| compound | method | theoretical band gap [eV] |
|---|---|---|
| rhombohedral CsPbF<sub>3</sub> | HSE06 | 4.80 |